Calculated properties

Formula; System; Theory; Remark; Result
amorphous Si3N4 with surface densities of 4.3 NH2 and 4.3 NH per nm²; "reaction [C2H3O2]* + Ru(EtCp)(NC4H4) → EtCp* + [C2H3O2]Ru(NC4H4) (Ru(EtCp)(NC4H4) = (ethylcyclopentadienyl)(pyrrolyl)ruthenium) at a full inhibitor layer of acetic acid (bound by AcOH + NH2* → C2H3O2* + NH3; 4.3 per nm²), less one molecule per cell,, 1.16 nm² cell"; ωB97M-V//r2SCAN+rVV10; "not checked against measurements; from a constrained structure, not a true saddle; its edge-sharing tetrahedra may be unusually reactive; one patch of a glass that a learned potential made; the slab has a lower form"; "TS energy relative to separated reactants 4.18 eV; energy barrier with respect to the adsorbed state 5.38 eV"
clean (0001) facet of Ru; "reaction Hf(NMe2)4 → Hf(NMe2)3* + NMe2* (Hf(NMe2)4 = tetrakis(dimethylamido)hafnium) at a full inhibitor layer of acetylacetone (enol) (bound by Hacac → C5H7O2* + ½ H2; 2.5 per nm²), 1.57 nm² cell"; r2SCAN+rVV10; "not checked against measurements; from a constrained structure, not a true saddle; the inhibitors move aside, over an unknown barrier"; "TS energy relative to separated reactants 0.62 eV; energy barrier with respect to the adsorbed state 1.60 eV; ΔETS = ETS(with inhibitor) − ETS(without inhibitor), best site on each surface 3.81 eV"
amorphous Al2O3 surface with an OH density of 7.2 nm⁻²; "reaction [C6H6N]* + MoCp2H2 → H* + [C6H6N]MoH(C5H5)2 (MoCp2H2 = bis(cyclopentadienyl)dihydridomolybdenum) at a full inhibitor layer of aniline (bound by aniline + OH* → C6H6N* + H2O; 4.5 per nm²), less one molecule per cell,, 1.11 nm² cell"; rev-vdW-DF2//r2SCAN+rVV10; "not checked against measurements; from a constrained structure, not a true saddle; one patch of a glass that a learned potential made; the slab has a lower form"; "TS energy relative to separated reactants 2.43 eV; energy barrier with respect to the adsorbed state 3.01 eV"
amorphous SiO2 surface with an OH density of 4.1 nm⁻²; "reaction Mo(CO)6 → Mo(CO)5* + CO at a full inhibitor layer of (dimethylamino)trimethylsilane (bound by SiMe3(NMe2) + H* → SiC3H9* + C2H7N; 2.8 per nm²), 1.45 nm² cell"; r2SCAN+rVV10; "not checked against measurements; one patch of a glass that a learned potential made; the slab has a lower form"; "TS energy relative to separated reactants 1.58 eV; energy barrier with respect to the adsorbed state 2.13 eV; ΔETS = ETS(with inhibitor) − ETS(without inhibitor), best site on each surface 1.21 eV; E(adsorbed products) − E(separated reactants) 1.04 eV; overall reaction energy, separated reactants to separated products 1.04 eV"
clean (110) facet of W; "reaction [C2H5S]* + Mo(CO)6 → [C2H5S]Mo(CO)5* + CO at a full inhibitor layer of ethanethiol (bound by EtSH → C2H5S* + ½ H2; 6.1 per nm²), less one molecule per cell,, 1.48 nm² cell"; optB88-vdW//r2SCAN+rVV10; "not checked against measurements; an unconfirmed saddle; other bonds change too"; "TS energy relative to separated reactants 0.27 eV; energy barrier with respect to the adsorbed state 0.67 eV"
clean (110) facet of Mo; "reaction MoCp2H2 → MoH(C5H5)2* + H* (MoCp2H2 = bis(cyclopentadienyl)dihydridomolybdenum) at a full inhibitor layer of aniline (bound by aniline → C6H6N* + ½ H2; 2.6 per nm²), 1.54 nm² cell"; r2SCAN+rVV10; "not checked against measurements; a spectator ligand has slipped on or left its metal; from a constrained structure, not a true saddle; the inhibitors move aside, over an unknown barrier"; "TS energy relative to separated reactants 2.20 eV; energy barrier with respect to the adsorbed state 2.98 eV; ΔETS = ETS(with inhibitor) − ETS(without inhibitor), best site on each surface 5.48 eV"
amorphous HfO2 with 6.7 OH per nm²; "reaction [C6H6N]* + Ru(EtCp)2 → EtCp* + [C6H6N]Ru(EtCp) (Ru(EtCp)2 = bis(ethylcyclopentadienyl)ruthenium) at a full inhibitor layer of aniline (bound by aniline + OH* → C6H6N* + H2O; 4.2 per nm²), 1.19 nm² cell"; HSE06-D3(BJ)//r2SCAN+rVV10; "not checked against measurements; from a constrained structure, not a true saddle; one patch of a glass that a learned potential made"; "TS energy relative to separated reactants 5.26 eV; energy barrier with respect to the adsorbed state 6.10 eV"